DFT results

the aqueous [Ga(C₈H₄O₄)(H₂O)₄]⁺ ion (octahedral, singlet, ligand bound by 2 carboxyl O; ligand, in any protonation state: phthalate) was studied in ωB97M-V/SMD//B3LYP-D4 with no outer waters, where its WBI(Ga–O_carboxyl) equals 0.50, its smallest WBI between Ga and a coordinated water molecule equals 0.36 and its max. WBI(Ga–OH2) equals 0.37.